DFT results

HSE06 predicts that Gd substituting for La (next to 4 Al and 7 Ga) in La3Ga3Al (space group P-1) (1 in 12) (remark: doubtful) has a ΔE_sub of -0.06 eV.